Calculated properties

At the HSE06 level, H_O (one H on an O site) in amorphous In-Ga-Zn oxide with In:Ga:Zn = 4:1:1 (average over 3 sites with 4 In around the site) (remark: a learned potential made the glass; not checked against measurements) shows a reaction energy per H of filling the vacancy from H2 gas (negative if favourable) (charge +2 when empty and +1 when filled, Fermi level at the conduction band minimum) of 0.20 eV.